DFT results

According to rev-vdW-DF2, gallium on the tin site (Ga(Sn)) (site 2 of 2) in TaSn2PtSe8 (space group No. 156) (12.5% Ga-doped) has a density of electronic states g(E) within roughly 0.4 eV on either side of the Fermi level of 0.342 states/eV per atom.

According to DD-RSH-CAM, Sc4In3N7 (space group No. 71) has a calculated largest gap near E_F of 2.878 eV and a calculated E_LUMO − E_HOMO of 2.878 eV.

At the r2SCAN level, the Sc4Au3In (11-20) surface (space group No. 166) (9.6 Å thick) shows a density of electronic states g(E) within roughly 0.2 eV on either side of the Fermi level of 0.623 states/eV per atom.

According to SG4, rhenium on the platinum site (Re(Pt)) in Cu3Au-type PtCu3 (1 of 8 replaced) (remark: doubtful: it includes the strain energy of another functional's geometry) has an energy of substitution of 2.66 eV.

According to PBEsol, a neutral Si vacancy (site 2 of 3) in Sc2IrPd3Si4 (space group P-4m2) (40-atom cell, from the pure elements) has a ΔE_f of 1.41 eV.

At the r2SCAN+rVV10 level, the TaCo2B4 (001) surface (space group No. 71) (12.4 Å thick) shows a WF of 5.10 eV.

According to HSE06, the Mn2Pt5Zn (100) surface (space group No. 55) (8.1 Å thick) has a WF of 4.52 eV.

According to r2SCAN+D3(BJ), a neutral S vacancy (next to 3 Ta) in Hf2TaS2Se4 (space group P3m1) (36-atom cell) has a density of electronic states g(E) within roughly 0.4 eV on either side of the Fermi level of 0.214 states/eV per atom.

At the WC level, Ca2GeP2 (space group No. 36) (remark: doubtful: the gap is so narrow that the bands may be crossed or inverted) shows a calculated E_gap of 0.08 eV.

At the MS-PBEl level, Ti2Os3RuSi2 (space group No. 224) shows a formation energy from the elements of -0.71 eV/atom.

According to PBEsol, a sheet of WMo2S5Te (space group No. 8) (1 ML) (remark: doubtful) has a VBM depth below vacuum of 5.26 eV.

According to SevenNet-l3i5+D3(BJ) (machine-learned potential), BaPbTiSnO6 (space group No. 47) has a volume of 13.4 Å³/atom.

According to PET-OMAD-S (machine-learned potential), the HfRhPdSn (110) surface (space group No. 216) (4.6 Å thick) has a surface energy γ of 1.22 J/m^2.

According to r2SCAN, a neutral native francium interstitial (Fr(i)) in Fr2ZnSe2 (space group No. 72) (vs. pure elements, 30 atoms/cell) has a ΔE_f of 1.96 eV.

According to r2SCAN+SOC, the NiAs-type ScTe (11-20) surface (14.1 Å thick) has a density of electronic states g(E) within roughly 0.2 eV on either side of the Fermi level of 0.741 states/eV per atom.

According to HSE06, vanadium on the cadmium site (next to 4 Te) in Cd3Hg2Se2Te3 (space group No. 8) (1 of 9 replaced) has a calculated E_LUMO − E_HOMO of 0.308 eV, a net spin magnetic moment per cell of 3 μB and a largest local magnetic moment (spin contribution) of 2.643 μB.

According to PBEsol, Mg7Zn2Al2 (space group No. 12) (remark: without LO-TO splitting) has an ω_max(Γ) of 319 cm^-1.

At the PBEsol level, the Na2TlAs (010) surface (space group No. 11) (4.5 Å thick) shows a VBM depth below vacuum of 2.84 eV.

According to PBEsol, a (110) film of HfTiMoNi (~9 Å thick, outermost Ni replaced by Co) has an average nearest-neighbor distance of 2.564 Å, a thickness between the outermost atoms of 6.715 Å and a d_NN between a substituted site and the rest of the film of 2.438 Å.

According to r2SCAN, silicon on the platinum site (Si(Pt)) in Cr3Si-type Ti3Pt (1 of 8 replaced) has a unit cell dimension a of 5.020 Å, an average of the 12 shortest interatomic distances from the doping site of 2.821 Å and a change in cell volume per atom of -0.170 %.

At the r2SCAN+SOC level, HfRh2Zn (space group P4/mmm) shows a density of electronic states g(E) within roughly 0.4 eV on either side of the Fermi level of 0.171 states/eV per atom.

At the r2SCAN+SOC level, HfIrGe (space group P63mc) (remark: doubtful: it includes the strain energy of another functional's geometry) shows a formation energy from the elements of -0.81 eV/atom.

At the r2SCAN level, a (010) film of Bi2InSbTe6 (thickness ≈ 10 Å, indices referred to the ordered cell) shows a density of electronic states g(E) within roughly 0.2 eV on either side of the Fermi level of 0.503 states/eV per atom.

According to vdW-DF2, Ni3In (space group No. 221) has a density of electronic states g(E) within roughly 0.4 eV on either side of the Fermi level of 1.133 states/eV per atom, a spin polarisation of the electronic states near the Fermi level of -22.14 % and a largest local magnetic moment (spin contribution) of 0.189 μB.

According to PBEsol, AuCd-type MoPt has a density of electronic states g(E) within roughly 0.4 eV on either side of the Fermi level of 0.682 states/eV per atom.

At the r2SCAN level, Ti4GaC2As (space group No. 187) shows a unit cell dimension a of 3.133 Å, a unit-cell edge length c of 12.67 Å, a density of 5.553 g/cm^3, an average nearest-neighbor distance of 2.280 Å and a minimum nearest-neighbour distance of 2.127 Å.

At the rVV10 level, BaCuSi (space group No. 129) (remark: doubtful: it includes the strain energy of another functional's geometry) shows a formation energy from the elements of -0.24 eV/atom.

According to PBEsol, bismuth on the strontium site (Bi(Sr)) in rock-salt SrO (space group No. 225) (1 of 16 replaced) (remark: doubtful) has an energy of substitution of 5.31 eV.

According to PBEsol, the Fe3SnGe (10-11) surface (space group No. 166) (17.0 Å thick) has a magnetic moment of 1.10 μ_B/atom.

According to HSE06, Cd2ZrO4 (space group No. 95) has a 50th-percentile optical transition energy of 9.119 eV.

At the HSE06+D3(BJ) level, a sheet of ZrTe (space group No. 129) (1 ML) shows a calculated E_gap of 0.00 eV.

In the lab, undoped ZnGeN2 (orthorhombic, Pna21) shows a band gap of 3.3 eV (direct). According to HSE06, Be substituting for Ge in orthorhombic ZnGeN2 (space group Pna21) (1 in 8) (remark: doubtful: the run may have ended in a false, metastable or unconverged electronic or spin state) has a calculated largest gap near E_F of 3.096 eV and a calculated E_LUMO − E_HOMO of 0.000 eV.